Simulation summary

We ran r²SCAN on Mo3Si4 in I4/mmm (remark: +0.88 eV on another face) and found that its E<sub>ads</sub>(H) − E<sub>ads</sub>(S) (r2SCAN) is 1.88 eV.